Calculated properties

r2SCAN gives Cu3PSe4 (I-42m) (temperature: 300) a κ_L along the highest-κ direction at room temperature (r2SCAN, BTE) of 3.30 W/m·K, a κ_L (avg., isotopically pure, 300 K, r2SCAN-BTE) of 3.25 W/m·K, a relative weight of four-phonon processes in the scattering of heat-conducting phonons at room temperature (r2SCAN Boltzmann transport) of 15.8 %, a phonon mean free path at 50% cumulative lattice thermal conductivity at room temperature (BTE, r2SCAN) of 96.9 nm, a BTE-calculated LTC along the a axis at room temperature using r2SCAN of 3.30 W/m·K and a b-axis κ_l at room temperature obtained by solving the BTE with the r²SCAN functional of 3.30 W/m·K.
r2SCAN gives AgCuCdGeSe4 (I-4) a κ_L along the highest-κ direction at room temperature (r2SCAN, BTE) of 1.35 W/m·K.
r2SCAN gives YScO2(O2) (Cm) a κ_L along the highest-κ direction at room temperature (r2SCAN, BTE) of 13.72 W/m·K.
r2SCAN gives inverse Heusler Fe2CoSi (F-43m) (temperature: 300) (remark: without scattering by electrons or spins; metallic, and in good metals electrons carry most of the heat; the lattice part leaves out scattering by electrons, so may be too high) a κ_L along the highest-κ direction at room temperature (r2SCAN, BTE) of 31.61 W/m·K, a κ_L (avg., isotopically pure, 300 K, r2SCAN-BTE) of 32.47 W/m·K, a BTE-calculated LTC along the a axis at room temperature using r2SCAN of 31.61 W/m·K, a b-axis κ_l at room temperature obtained by solving the BTE with the r²SCAN functional of 31.61 W/m·K and a lattice thermal conductivity κ_L in the c direction at room temperature from the phonon BTE with the r2SCAN functional of 31.61 W/m·K.
r²SCAN+rVV10 predicts that CuZnGaSe3 (Cm) (temperature: 300) has a κ_L along the highest-κ direction at room temperature (r2SCAN, BTE) of 9.49 W/m·K, a κ_L (avg., isotopically pure, 300 K, r2SCAN-BTE) of 9.10 W/m·K, a relative weight of four-phonon processes in the scattering of heat-conducting phonons at room temperature (r2SCAN Boltzmann transport) of 14.0 %, a phonon mean free path at 50% cumulative lattice thermal conductivity at room temperature (BTE, r2SCAN) of 142.7 nm, a BTE-calculated LTC along the a axis at room temperature using r2SCAN of 8.87 W/m·K and a b-axis κ_l at room temperature obtained by solving the BTE with the r²SCAN functional of 9.49 W/m·K.
r²SCAN+rVV10 gives ZnSe2 (P-42_1m) (temperature: 300, grain: 20) a κ_L along the highest-κ direction at room temperature (r2SCAN, BTE) of 4.88 W/m·K, a κ_L (avg., isotopically pure, 300 K, r2SCAN-BTE) of 3.85 W/m·K, a relative weight of four-phonon processes in the scattering of heat-conducting phonons at room temperature (r2SCAN Boltzmann transport) of 11.3 %, a phonon mean free path at 50% cumulative lattice thermal conductivity at room temperature (BTE, r2SCAN) of 58.3 nm, a BTE-calculated LTC along the a axis at room temperature using r2SCAN of 4.88 W/m·K and a b-axis κ_l at room temperature obtained by solving the BTE with the r²SCAN functional of 4.88 W/m·K.
r2SCAN gives Cd4BeS5 (I-4) a κ_L along the highest-κ direction at room temperature (r2SCAN, BTE) of 6.30 W/m·K.
r2SCAN predicts that Ba3ZnTa2O9 (P-3m1) has a κ_L along the highest-κ direction at room temperature (r2SCAN, BTE) of 5.04 W/m·K.
r²SCAN+rVV10 predicts that Ga4Se3S (P2_1/m) (temperature: 300) has a κ_L along the highest-κ direction at room temperature (r2SCAN, BTE) of 22.49 W/m·K, a κ_L (avg., isotopically pure, 300 K, r2SCAN-BTE) of 15.70 W/m·K, a relative weight of four-phonon processes in the scattering of heat-conducting phonons at room temperature (r2SCAN Boltzmann transport) of 9.0 %, a phonon mean free path at 50% cumulative lattice thermal conductivity at room temperature (BTE, r2SCAN) of 133.7 nm, a BTE-calculated LTC along the a axis at room temperature using r2SCAN of 21.11 W/m·K and a b-axis κ_l at room temperature obtained by solving the BTE with the r²SCAN functional of 22.49 W/m·K.
r2SCAN predicts that zinc-blende AlP has a κ_L along the highest-κ direction at room temperature (r2SCAN, BTE) of 106.58 W/m·K and a r2SCAN isotope effect P = (κ_pure − κ_nat)/κ_nat on the lattice thermal conductivity at room temperature of 0 %.
r²SCAN+rVV10 gives BaLaCuTe3 (Pnma) a κ_L along the highest-κ direction at room temperature (r2SCAN, BTE) of 1.77 W/m·K.
r²SCAN+rVV10 predicts that Mg4Se3S (R3m) has a κ_L along the highest-κ direction at room temperature (r2SCAN, BTE) of 18.15 W/m·K and a Δκ_L/κ_L from natural to isotopically pure composition (r2SCAN+vdW, 300 K) of 6.9 %.
r²SCAN+rVV10 predicts that Rb3LaSb2O6 (P-3m1) has a κ_L along the highest-κ direction at room temperature (r2SCAN, BTE) of 1.95 W/m·K.
r²SCAN+rVV10 predicts that Cd4TeSe3 (P-43m) has a κ_L along the highest-κ direction at room temperature (r2SCAN, BTE) of 3.86 W/m·K.
r2SCAN predicts that Mg3SeS2 (C2/c) (temperature: 300) has a κ_L along the highest-κ direction at room temperature (r2SCAN, BTE) of 5.38 W/m·K, a κ_L (avg., isotopically pure, 300 K, r2SCAN-BTE) of 4.87 W/m·K, a relative weight of four-phonon processes in the scattering of heat-conducting phonons at room temperature (r2SCAN Boltzmann transport) of 8.8 %, a phonon mean free path at 50% cumulative lattice thermal conductivity at room temperature (BTE, r2SCAN) of 38.2 nm, a BTE-calculated LTC along the a axis at room temperature using r2SCAN of 5.06 W/m·K and a b-axis κ_l at room temperature obtained by solving the BTE with the r²SCAN functional of 4.50 W/m·K.
r2SCAN predicts that Zn2Si2AsP3 (C2) has a κ_L along the highest-κ direction at room temperature (r2SCAN, BTE) of 25.03 W/m·K.
r2SCAN gives CaZnOS (P6_3mc) a κ_L along the highest-κ direction at room temperature (r2SCAN, BTE) of 7.63 W/m·K.
r2SCAN predicts that rock-salt MgS (Fm-3m) has a κ_L along the highest-κ direction at room temperature (r2SCAN, BTE) of 17.02 W/m·K.
r²SCAN+rVV10 gives Mg2TeSe (R3m) a κ_L along the highest-κ direction at room temperature (r2SCAN, BTE) of 13.02 W/m·K.
r2SCAN gives CaPbTe2 (P4/mmm) a κ_L along the highest-κ direction at room temperature (r2SCAN, BTE) of 2.40 W/m·K.
r2SCAN predicts that chalcopyrite CdGeP2 has a κ_L along the highest-κ direction at room temperature (r2SCAN, BTE) of 14.07 W/m·K.
r²SCAN+rVV10 gives Sr3Ge2O7 (I4/mmm) a κ_L along the highest-κ direction at room temperature (r2SCAN, BTE) of 9.99 W/m·K.
r2SCAN predicts that RuTe2 (Pa-3) has a κ_L along the highest-κ direction at room temperature (r2SCAN, BTE) of 16.97 W/m·K and a r2SCAN isotope effect P = (κ_pure − κ_nat)/κ_nat on the lattice thermal conductivity at room temperature of 13.7 %.
r²SCAN+rVV10 gives SnTeS (P2_1/c) a κ_L along the highest-κ direction at room temperature (r2SCAN, BTE) of 1.64 W/m·K.
r2SCAN predicts that Ga3SiCN3 (Pmn21) (temperature: 300) has a κ_L along the highest-κ direction at room temperature (r2SCAN, BTE) of 149.61 W/m·K, a κ_L (avg., isotopically pure, 300 K, r2SCAN-BTE) of 137.78 W/m·K, a relative weight of four-phonon processes in the scattering of heat-conducting phonons at room temperature (r2SCAN Boltzmann transport) of 2.7 %, a phonon mean free path at 50% cumulative lattice thermal conductivity at room temperature (BTE, r2SCAN) of 695.8 nm, a BTE-calculated LTC along the a axis at room temperature using r2SCAN of 149.61 W/m·K and a b-axis κ_l at room temperature obtained by solving the BTE with the r²SCAN functional of 104.26 W/m·K.
r²SCAN+rVV10 predicts that AgMg2InTe4 (Pmn2_1) (temperature: 300) has a κ_L along the highest-κ direction at room temperature (r2SCAN, BTE) of 2.21 W/m·K, a κ_L (avg., isotopically pure, 300 K, r2SCAN-BTE) of 2.05 W/m·K, a relative weight of four-phonon processes in the scattering of heat-conducting phonons at room temperature (r2SCAN Boltzmann transport) of 26.7 %, a phonon mean free path at 50% cumulative lattice thermal conductivity at room temperature (BTE, r2SCAN) of 78.5 nm, a BTE-calculated LTC along the a axis at room temperature using r2SCAN of 2.01 W/m·K and a b-axis κ_l at room temperature obtained by solving the BTE with the r²SCAN functional of 1.85 W/m·K.
r2SCAN predicts that La3ScO6 (Ia-3) (temperature: 300) has a κ_L along the highest-κ direction at room temperature (r2SCAN, BTE) of 2.64 W/m·K, a κ_L (avg., isotopically pure, 300 K, r2SCAN-BTE) of 2.66 W/m·K, a relative weight of four-phonon processes in the scattering of heat-conducting phonons at room temperature (r2SCAN Boltzmann transport) of 3.7 %, a phonon mean free path at 50% cumulative lattice thermal conductivity at room temperature (BTE, r2SCAN) of 29.9 nm, a BTE-calculated LTC along the a axis at room temperature using r2SCAN of 2.64 W/m·K and a b-axis κ_l at room temperature obtained by solving the BTE with the r²SCAN functional of 2.64 W/m·K.
r2SCAN predicts that CuHgInTe3 (C2221) (temperature: 300) (remark: without scattering by electrons) has a κ_L along the highest-κ direction at room temperature (r2SCAN, BTE) of 1.85 W/m·K, a κ_L (avg., isotopically pure, 300 K, r2SCAN-BTE) of 1.55 W/m·K, a BTE-calculated LTC along the a axis at room temperature using r2SCAN of 1.05 W/m·K, a b-axis κ_l at room temperature obtained by solving the BTE with the r²SCAN functional of 1.74 W/m·K and a lattice thermal conductivity κ_L in the c direction at room temperature from the phonon BTE with the r2SCAN functional of 1.85 W/m·K.
r²SCAN+D4 predicts that AlTe (R3m) has a κ_L along the highest-κ direction at room temperature (r2SCAN, BTE) of 25.00 W/m·K.
r2SCAN gives K2MgS2 (Ibam) a κ_L along the highest-κ direction at room temperature (r2SCAN, BTE) of 2.29 W/m·K.
r2SCAN gives double perovskite Sr2ZnUO6 a κ_L along the highest-κ direction at room temperature (r2SCAN, BTE) of 2.75 W/m·K.
r2SCAN gives GaAlN2 (P3m1) a κ_L along the highest-κ direction at room temperature (r2SCAN, BTE) of 213.18 W/m·K, a κ_L (avg., isotopically pure, 300 K, r2SCAN-BTE) of 199.78 W/m·K, a relative weight of four-phonon processes in the scattering of heat-conducting phonons at room temperature (r2SCAN Boltzmann transport) of 2.7 %, a phonon mean free path at 50% cumulative lattice thermal conductivity at room temperature (BTE, r2SCAN) of 527.8 nm, a BTE-calculated LTC along the a axis at room temperature using r2SCAN of 213.18 W/m·K and a b-axis κ_l at room temperature obtained by solving the BTE with the r²SCAN functional of 213.18 W/m·K.